Calculated properties

Within r2SCAN + one-dimensional multiphonon theory with HSE06 coupling, a Br-for-O substitution (Br<sub>O</sub>) in monoclinic hafnia in P2<sub>1</sub>/c (on the O site with 3 Hf neighbours at a mean 2.08 Å, net spin 1 μB at charge 0 and 0 μB at charge -1) (remark: one charge would lose its carrier to a band; near or past the s-wave limit, so it only shows fast capture; such values missed their lab check badly, and real capture can be far faster) is found to have a direct multiphonon capture cross-section at 300 K (electron capture at charge 0) of 3.6e-16 cm².